Simulation summary

CrAsSe (Pca2₁) by r²SCAN → minimum arsenic–selenium bond distance d_min 2.43 angstrom, minimum chromium–arsenic bond distance d_min 2.54 angstrom
Sn₂PoSe₆ (C2/m) by r²SCAN+rVV10 → m*_e (∥ layers) 0.36 m₀, density-of-states mass of conduction electrons 1.0 m₀, effective density of states at the conduction band edge at 300 K 2.5e+19 cm⁻³, energy separation to the next conduction band 0.24 eV, effective mass of a hole (m*_h) 0.68 m₀, in-plane m_h* 0.56 m₀
La₂YSn intermetallic (P4/mmm) by r²SCAN → C_abs/V of a small sphere in water (400–700 nm) 19 μm²/μm³, C_abs/V of a small sphere in water (700–1350 nm) 5.4 μm²/μm³
calcium europium iodide (CaEu₂I₆) (P3̄1m) by r²SCAN+rVV10 → opposite-spin valence band edge below the VBM 2.46 eV, width of the fully spin-polarized energy window above the CBM 0.40 eV
Ca₂Pt₂Zn₃ intermetallic (C2/m) by r²SCAN → free-carrier plasma energy without interband screening 4.77 eV, lowest principal unscreened plasma frequency 3.82 eV, lowest plasmon excitation energy 11.77 eV, negative of the ratio of the real to the imaginary part of the permittivity at 633 nm 1.1, fraction of incident sunlight absorbed by an opaque specimen 34 %, luminous transmittance of a 10 nm thick film 44 %
YCr₅Fe₇ intermetallic (Imm2) by r²SCAN → shortest Cr–Cr bond length 2.35 angstrom, shortest Fe–Fe bond length 2.39 angstrom, minimum chromium–iron bond distance d_min 2.48 angstrom, minimum yttrium–iron bond distance d_min 3.02 angstrom
Sr3Cu8Zn3 (Immm) by r²SCAN → avg. Bader vol. (Sr) 20.1 Å³, avg. Bader vol. (Cu) 18.3 Å³, avg. Bader vol. (Zn) 18.3 Å³
C₄H₁₄N₂O₁₁S₂U (C2/c) by r²SCAN+rVV10 → calculated min. direct gap (incl. SOC) 2.30 eV
AgSn₂SeS₃ (R3̄m) by r²SCAN+rVV10 → electric field gradient (EFG) V_zz at silver nuclei 5.06 ×10²¹ V/m², asymmetry parameter η of the Ag EFG tensor 0.00, electric field gradient (EFG) V_zz at selenium nuclei -4.60 ×10²¹ V/m², asymmetry parameter η of the Se EFG tensor 0.00, electric field gradient (EFG) V_zz at sulfur nuclei 3.51 ×10²¹ V/m², asymmetry parameter η of the S EFG tensor 0.96
CaY5In4 (P4/mmm) by r²SCAN → magnetic moment 0.00 μ_B/atom
strontium yttrium protactinium arsenide (Sr₂YPaAs₄) (P2/m) by r²SCAN+rVV10 → ΔE_f -1.52 eV atom⁻¹
C₂₂H₁₄N₂ (P1̄) by r²SCAN+rVV10 → density-of-states mass of conduction electrons 2.0 m₀, effective density of states at the conduction band edge at 300 K 6.9e+19 cm⁻³, energy separation to the next conduction band 0.73 eV, effective mass of a hole (m*_h) 5.7 m₀, m_dh* 5.1 m₀, N_v at 300 K 2.9e+20 cm⁻³